Calculated properties

an unsupported ultrathin film of rutile-phase GeO2 (P42/mnm) consisting of 4 cation planes parallel to (110) (2×1 cell of area 36 Å², 1 O added to each side in a peroxo configuration) was studied in r²SCAN+rVV10 (remark: not checked against measurements), where its mean bond length in cation layer 1 (counted from the surface, mean of both faces) equals 1.897 Å and its mean bond length in cation layer 2 (counted from the surface, mean of both faces) equals 1.890 Å.
an M-phase (P21/c) Hf0.5Zr0.5O2 (110) film with 8 layers of metal ions and vacuum on both sides (alternating Hf/Zr layers, 1 × (3 O → 2 N) substitution per face per 38 Å² cell) was studied in r²SCAN+rVV10 (remark: not checked against measurements), where its mean bond length in cation layer 1 (counted from the face with the higher vacuum level) equals 2.057 Å, its mean bond length in cation layer 2 (counted from the face with the higher vacuum level) equals 2.135 Å, its mean bond length in cation layer 3 (counted from the face with the higher vacuum level) equals 2.150 Å, its mean bond length in cation layer 4 (counted from the face with the higher vacuum level) equals 2.135 Å, its mean bond length in cation layer 5 (counted from the face with the higher vacuum level) equals 2.136 Å and its mean bond length in cation layer 6 (counted from the face with the higher vacuum level) equals 2.148 Å.